DFT results

Crystal, Method, Remark, one-step activation entropy at 298 K and 1 bar [J/(mol K)]
the gas-phase reaction La(OMe)3 → LaH(OMe)2 + HCHO, PBE0-D3(BJ), not checked against measurements; the saddle lies below the separated products; a lower saddle may have been missed, 9